DFT results

Within RPBE, Ti diffusion along the Σ3 (112)[1-10] symmetric tilt grain boundary in fcc Al (remark: the same calculation in r2SCAN missed its lab check) is found to have a migration barrier of the pair of substitutional Ti and a vacancy on Al sites (along [1-10]) of 1.05 eV, a migration barrier of the pair of substitutional Ti and a vacancy on Al sites (along [11-1]) of 1.41 eV, a migration barrier of the Ti interstitial or interstitialcy (along [1-10]) of 0.83 eV and a migration barrier of the Ti interstitial or interstitialcy (along [11-1]) of 1.12 eV.